Calculated properties

Calculations on a (100)-oriented surface of Cu2SrO2 [#141] (against: Si) with band alignment (HSE06, as a correction to r2SCAN) yield a barrier for electrons from silicon by HSE06 of 3.11 eV, a barrier for holes from silicon by HSE06 of -1.06 eV and a limiting barrier from silicon by HSE06 of -1.06 eV.